With hybrid DFT (HSE06), we obtain for Co on a lattice site (Co_Ge) (site 1 of 2) in Ge (space group P43212, #96) (1 in 48) a computed widest gap near the Fermi level of 0.315 eV and a computed gap between filled and empty levels of 0.000 eV.
Calculations on InGeO3 (space group P-31m) with hybrid DFT (HSE06) yield a computed widest gap near the Fermi level of 2.732 eV and a computed gap between filled and empty levels of 2.732 eV.
With hybrid DFT (HSE06), we obtain for a neutral Te vacancy in KCrSeTe (space group R3m) (28-atom cell) (remark: doubtful) a computed widest gap near the Fermi level of 0.769 eV.
Calculations on I at the Cl position (I_Cl) (site 1 of 2) in Rb4HCl3 (space group Cmmm, #65) (1 in 12) with HSEsol yield a computed widest gap near the Fermi level of 4.522 eV and a computed gap between filled and empty levels of 4.522 eV.